DFT results

Calculations on an I atom (in HfI3; bonded to Hf, and to Si of the surface; one of 2 alike) of reacted HfI4 (split into HfI3 (on Co and Si) and I (on Co and Si)) on bare CoSi₂(111) slab whose topmost trilayer is Si–Co–Si (coverage = 0.91/nm2) with RPBE ΔSCF on r²SCAN+rVV10 geometries (remark: its lab check passed, but had no case like this; other products may be lower) yield an I 3d5/2 BE (vs. E_F, one-point calibration to experiment) of 619.30 eV. Calculations on an I atom (in I3Ti; bonded to Ti, and to Ir of the surface; one of 2 alike) of reacted TiI4 (split into I3Ti (on Ir and O) and I (on Ir)) on Ir(111)-(2×2) with 0.25 ML of O in fcc sites (coverage = 0.98/nm2) with RPBE ΔSCF on r²SCAN+rVV10 geometries (remark: its lab check passed, but had no case like this; other products may be lower) yield an I 3d5/2 BE (vs. E_F, one-point calibration to experiment) of 619.03 eV.